gaseous VO(OiPr)2⁻, triplet, anion of: diisopropoxooxovanadium; B2GP-PLYP-D3(BJ)//ωB97X-D3(BJ) (remark: the singlet is spin-contaminated, so the true gap may differ much); E(singlet) − E(triplet): 0.26 eV
gaseous CrOBr3⁻, triplet, anion of: tribromooxochromium; B2GP-PLYP-D3(BJ)//ωB97X-D3(BJ) (remark: the singlet is spin-contaminated, so the true gap is probably about twice this); E(singlet) − E(triplet): 0.33 eV
gaseous TiCp(OH), name: (cyclopentadienyl)(hydroxo)titanium; PBE0-D3(BJ)//ωB97X-D3(BJ) (remark: the singlet is spin-contaminated, so the true gap is probably about twice this); E(singlet) − E(triplet): 0.31 eV
gaseous CrO2(OH)⁻, triplet, anion of: hydroxodioxochromium; PBE0-D3(BJ)//ωB97X-D3(BJ) (remark: the singlet is spin-contaminated, so the true gap may differ much); E(singlet) − E(triplet): 0.28 eV
gaseous IrCl2⁻, triplet, anion of: iridium dichloride; B2GP-PLYP-D3(BJ)//ωB97X-D3(BJ) (remark: the singlet is spin-contaminated, so the true gap is probably about twice this); E(singlet) − E(triplet): 0.43 eV
gaseous TiOI⁻, triplet, anion of: iodooxotitanium; r²SCAN-D4//ωB97X-D3(BJ) (remark: the singlet is spin-contaminated, so the true gap is probably about twice this); E(singlet) − E(triplet): 0.25 eV
gaseous PdH2, name: palladium dihydride; B2GP-PLYP-D3(BJ)//ωB97X-D3(BJ) (remark: the singlet is spin-contaminated, so the true gap may differ much; a species has a lower, rearranged form); E(singlet) − E(triplet): 0.44 eV
gaseous MoI3⁺, triplet, cation of: molybdenum triiodide; ωB97M-V//ωB97X-D3(BJ) (remark: the singlet is spin-contaminated, so the true gap may differ much); E(singlet) − E(triplet): 0.25 eV
gaseous RhS2⁺, triplet, rearranged, cation of: rhodium disulfide; PBE0-D3(BJ)//ωB97X-D3(BJ) (remark: the singlet is spin-contaminated, so the true gap is probably about twice this; a ground state's spin is unsure); E(singlet) − E(triplet): 0.02 eV
gaseous ZrHF, name: fluorohydridozirconium; r²SCAN-D4//ωB97X-D3(BJ) (remark: the singlet is spin-contaminated, so the true gap is probably about twice this); E(singlet) − E(triplet): 0.15 eV
gaseous MoCpBr, name: bromo(cyclopentadienyl)molybdenum; ωB97M-V//ωB97X-D3(BJ) (remark: the singlet is spin-contaminated, so the true gap is probably about twice this); E(singlet) − E(triplet): 0.23 eV
gaseous MoCp(CO)⁺, triplet, cation of: carbonyl(cyclopentadienyl)molybdenum; r²SCAN-D4//ωB97X-D3(BJ) (remark: the singlet is spin-contaminated, so the true gap is probably about twice this); E(singlet) − E(triplet): 0.28 eV
gaseous ZrCp(NMe2), name: (cyclopentadienyl)(dimethylamido)zirconium; r²SCAN-D4//ωB97X-D3(BJ) (remark: the singlet is spin-contaminated, so the true gap is probably about twice this); E(singlet) − E(triplet): 0.14 eV
gaseous MoCl4(NEt2)⁻, triplet, anion of: tetrachloro(diethylamido)molybdenum; ωB97M-V//ωB97X-D3(BJ) (remark: the singlet is spin-contaminated, so the true gap is probably about twice this); E(singlet) − E(triplet): 0.37 eV
gaseous Ta(NEt2)2⁻, triplet, anion of: bis(diethylamido)tantalum; r²SCAN-D4//ωB97X-D3(BJ) (remark: the singlet is spin-contaminated, so the true gap is probably about twice this; a ground state's spin is unsure); E(singlet) − E(triplet): -0.03 eV
gaseous SeI⁺, triplet, cation of: selenium monoiodide; r²SCAN-D4//ωB97X-D3(BJ) (remark: the singlet is spin-contaminated, so the true gap is probably about twice this); E(singlet) − E(triplet): 0.26 eV
gaseous Ru(O)H⁻, triplet, anion of: hydridooxoruthenium; B2GP-PLYP-D3(BJ)//ωB97X-D3(BJ) (remark: the singlet is spin-contaminated, so the true gap is probably about twice this; a ground state's spin is unsure; spin-contaminated); E(singlet) − E(triplet): 0.09 eV
gaseous SI⁺, triplet, cation of: sulfur monoiodide; B2GP-PLYP-D3(BJ)//ωB97X-D3(BJ) (remark: the singlet is spin-contaminated, so the true gap is probably about twice this); E(singlet) − E(triplet): 0.28 eV
gaseous IrF2⁻, triplet, anion of: iridium difluoride; r²SCAN-D4//ωB97X-D3(BJ) (remark: the singlet is spin-contaminated, so the true gap is probably about twice this); E(singlet) − E(triplet): 0.38 eV
gaseous MnO2Cl, name: chlorodioxomanganese; PBE0-D3(BJ)//ωB97X-D3(BJ) (remark: the singlet is spin-contaminated, so the true gap is probably about twice this; a ground state's spin is unsure); E(singlet) − E(triplet): 0.35 eV
gaseous IrF3(NH2)⁻, triplet, anion of: amidotrifluoroiridium; B2GP-PLYP-D3(BJ)//ωB97X-D3(BJ) (remark: the singlet is spin-contaminated, so the true gap may differ much); E(singlet) − E(triplet): 0.25 eV
gaseous WO(NH2)⁻, triplet, anion of: amidooxotungsten; ωB97M-V//ωB97X-D3(BJ) (remark: the singlet is spin-contaminated, so the true gap is probably about twice this; a ground state's spin is unsure); E(singlet) − E(triplet): 0.35 eV
gaseous Mo(EtCp)2, name: bis(ethylcyclopentadienyl)molybdenum; r²SCAN-D4//ωB97X-D3(BJ) (remark: the singlet is spin-contaminated, so the true gap is probably about twice this); E(singlet) − E(triplet): 0.30 eV
gaseous Ni(acac)⁻, triplet, anion of: (acetylacetonato)nickel; ωB97M-V//ωB97X-D3(BJ) (remark: the singlet is spin-contaminated, so the true gap is probably about twice this); E(singlet) − E(triplet): 0.12 eV